We ran PET-OMAD-S (machine-learned potential) on tetragonal CuZrP2 (No. 129) and found that its bulk modulus is 133 GPa.
When tetragonal Y4HfN5 (No. 87) is calculated with PET-OMAD-S (machine-learned potential), the bulk modulus is 200 GPa.
We ran PET-OMAD-S (machine-learned potential) on tetragonal Mg5Rh4Pd (No. 123) and found that its bulk modulus is 116 GPa.
When Zr2TiSi2 (P4/mbm) is calculated with PET-OMAD-S (machine-learned potential), the bulk modulus is 129 GPa.
When orthorhombic Sc4Cu5Ag (No. 38) is calculated with MACE-MPA-0 (machine-learned potential), the bulk modulus is 88 GPa.
We ran PET-OMAD-S (machine-learned potential) on orthorhombic WPd5Pt3 (No. 44) and found that its bulk modulus is 233 GPa.
When orthorhombic YNiGa2 (No. 63) is calculated with GGA-PBEsol, the bulk modulus is 103 GPa.
We ran GGA-PBEsol on triclinic TaNb2MoAs4 (No. 1) and found that its bulk modulus is 186 GPa.
When monoclinic ZrTiFe2H2 (No. 12) is calculated with PET-OMat-S (machine-learned potential), the bulk modulus is 150 GPa.
When Na2ThP2 (P-3m1) is calculated with SevenNet-0 (machine-learned potential), the bulk modulus is 45 GPa.
When hexagonal Co4PdNi (No. 187) is calculated with EAM (force field), the bulk modulus is 174 GPa.
When tetragonal SrPb2SnO (No. 123) is calculated with r²SCAN, the bulk modulus is 56 GPa.